ordered Sn1.25Si0.75Pb in P3m1, external pressure of 0.5 GPa | PBEsol | D(E) averaged from about 0.4 eV below to about 0.4 eV above EF 0.250 states/eV per atom
Au9InSn2 in P4/mmm | MS-PBEl | D(E) averaged from about 0.4 eV below to about 0.4 eV above EF 0.345 states/eV per atom
Ti2V2SSe7 in P3m1 | r2SCAN+D3(BJ) | D(E) averaged from about 0.4 eV below to about 0.4 eV above EF 0.307 states/eV per atom | spin polarisation near the Fermi level 13.34 % | highest spin magnetic moment among all atomic sites 1.157 Bohr magnetons
Mn6Te5S in R32 | PBEsol (remark: not the ground state) | D(E) averaged from about 0.4 eV below to about 0.4 eV above EF 0.927 states/eV per atom | spin polarisation near the Fermi level -31.51 % | Hill-averaged shear modulus GH 29.15 GPa | Young's modulus (Voigt–Reuss–Hill average) 70.55 GPa | single-crystal elastic constant C11 81.23 GPa | single-crystal elastic constant C12 30.17 GPa